Q: What does optB88-vdW//rev-vdW-DF2 give for the reaction Ru(C2H5)Cp(CO)2* → Ru(C2H5)(CO)2* + (Cp)* on Ru(0001) precovered with 7.5 H per nm² (1.59 nm² cell) (remark: the same calculation in rev-vdW-DF2 missed its lab check on clean surfaces' barriers; DFT didn't follow the whole path; the clean surface's value is doubtful; it binds differently on the clean surface)?
A: The coverage-induced shift of the transition-state energy from its clean-surface value, both relative to the gas phase is 0.22 eV.